DFT results

## BaCu9Ge4 (I4/mcm)
r²SCAN results
total magnetic moment per atom: 0.00 Bohr magnetons per atom

## Ag2CdSiTe4 (I-4)
r²SCAN results
E_f: -0.23 eV atom⁻¹